{"compound": "layered hexagonal GaN co-doped with 4.17 cat% Mg and 4.17 cat% Si, held flat", "system": "stress-free, one quasi-random Ga44Mg2Si2N48 cell", "method": "r²SCAN+rVV10", "effective coordination number of gallium": 3.6, "mean bond length of gallium atoms [Å]": 1.941, "effective coordination number of magnesium": 4.1, "mean bond length of magnesium atoms [Å]": 2.057, "effective coordination number of silicon": 4.1, "mean bond length of silicon atoms [Å]": 1.826}
{"compound": "layered hexagonal GaN doped with 33.3 cat% Sc, held flat", "system": "clamped to the wurtzite phase's (0001) plane at 0% biaxial strain, one quasi-random Ga32Sc16N48 cell", "method": "r²SCAN+rVV10", "effective coordination number of gallium": 3.1, "mean bond length of gallium atoms [Å]": 1.870, "effective coordination number of scandium": 4.0, "mean bond length of scandium atoms [Å]": 2.047, "effective coordination number of nitrogen": 3.2, "mean bond length of nitrogen atoms [Å]": 1.916}
{"compound": "polar orthorhombic ZrO2 (space group 29) with cation-site Ga at 6.25% and compensating O vacancies on 1.56% of the O sublattice", "system": "(001) film at +2% biaxial strain, one quasi-random Zr30Ga2O63 cell", "method": "r²SCAN+rVV10", "effective coordination number of gallium": 4.6, "mean bond length of gallium atoms [Å]": 1.944, "effective coordination number of zirconium": 6.3, "mean bond length of zirconium atoms [Å]": 2.145, "effective coordination number of oxygen": 3.2, "mean bond length of oxygen atoms [Å]": 2.133}
{"compound": "B-doped wurtzite Ga0.75Sc0.25N with B on 8.33% of cation sites", "system": "stress-free, one quasi-random Ga32Sc12B4N48 cell", "method": "r²SCAN+rVV10", "effective coordination number of gallium": 4.0, "mean bond length of gallium atoms [Å]": 1.951, "effective coordination number of boron": 2.9, "mean bond length of boron atoms [Å]": 1.503, "effective coordination number of scandium": 3.9, "mean bond length of scandium atoms [Å]": 2.075}
{"compound": "t-Hf0.5Zr0.5O2 (space group P42/nmc) co-doped with 6.25% La and 6.25% Ga on cation sites plus 3.12% compensating V_O per O site", "system": "stress-free, one quasi-random Hf14Zr14La2Ga2O62 cell", "method": "r²SCAN+rVV10", "effective coordination number of gallium": 4.0, "mean bond length of gallium atoms [Å]": 1.880, "effective coordination number of oxygen": 3.1, "mean bond length of oxygen atoms [Å]": 2.125}
{"compound": "layered hexagonal GaN doped with 16.7 cat% La, held flat", "system": "clamped to the wurtzite phase's (0001) plane at -1% biaxial strain, one quasi-random Ga40La8N48 cell", "method": "r²SCAN+rVV10", "effective coordination number of gallium": 3.3, "mean bond length of gallium atoms [Å]": 1.893, "effective coordination number of lanthanum": 3.8, "mean bond length of lanthanum atoms [Å]": 2.343, "effective coordination number of nitrogen": 2.8, "mean bond length of nitrogen atoms [Å]": 1.897}
{"compound": "zinc blende Ga0.75Sc0.25N with Lu on 12.5% of the cation sites", "system": "stress-free, one quasi-random Ga30Sc12Lu6N48 cell", "method": "r²SCAN+rVV10", "effective coordination number of gallium": 4.0, "mean bond length of gallium atoms [Å]": 1.969, "effective coordination number of scandium": 4.0, "mean bond length of scandium atoms [Å]": 2.078, "effective coordination number of lutetium": 4.0, "mean bond length of lutetium atoms [Å]": 2.156}
{"compound": "monoclinic Hf0.5Zr0.5O2, space group P21/c, with Ga on 12.5% and Nb on 12.5% of cation sites", "system": "stress-free, one quasi-random Hf12Zr12Ga4Nb4O64 cell", "method": "r²SCAN+rVV10", "effective coordination number of gallium": 5.2, "mean bond length of gallium atoms [Å]": 1.987, "effective coordination number of hafnium": 6.6, "mean bond length of hafnium atoms [Å]": 2.120, "effective coordination number of zirconium": 6.5, "mean bond length of zirconium atoms [Å]": 2.124}
{"compound": "monoclinic (P21/c) Hf0.5Zr0.5O2 with Y on 6.25% of the cation sites, Ga on 6.25% of the cation sites and compensating vacancies on 3.12% of the O sites", "system": "stress-free, one quasi-random Hf14Zr14Y2Ga2O62 cell", "method": "r²SCAN+rVV10", "effective coordination number of gallium": 4.8, "mean bond length of gallium atoms [Å]": 1.972, "effective coordination number of oxygen": 3.3, "mean bond length of oxygen atoms [Å]": 2.124}
{"compound": "Y-doped wurtzite Ga0.75Sc0.25N with Y on 4.17% of cation sites", "system": "stress-free, one quasi-random Ga34Sc12Y2N48 cell", "method": "r²SCAN+rVV10", "effective coordination number of gallium": 4.0, "mean bond length of gallium atoms [Å]": 1.958, "effective coordination number of scandium": 4.0, "mean bond length of scandium atoms [Å]": 2.081, "effective coordination number of yttrium": 4.0, "mean bond length of yttrium atoms [Å]": 2.208}
{"compound": "layered hexagonal GaN doped with 41.7 cat% Er, held flat", "system": "stress-free, one quasi-random Ga28Er20N48 cell", "method": "r²SCAN+rVV10", "effective coordination number of gallium": 3.7, "mean bond length of gallium atoms [Å]": 1.999, "effective coordination number of erbium": 4.7, "mean bond length of erbium atoms [Å]": 2.258, "effective coordination number of nitrogen": 3.7, "mean bond length of nitrogen atoms [Å]": 2.076}
{"compound": "Sc-doped wurtzite GaN with Sc on 33.3% of cation sites", "system": "stress-free, one quasi-random Ga32Sc16N48 cell", "method": "r²SCAN+rVV10", "effective coordination number of gallium": 4.0, "mean bond length of gallium atoms [Å]": 1.960, "effective coordination number of scandium": 4.0, "mean bond length of scandium atoms [Å]": 2.076, "effective coordination number of nitrogen": 3.9, "mean bond length of nitrogen atoms [Å]": 1.991}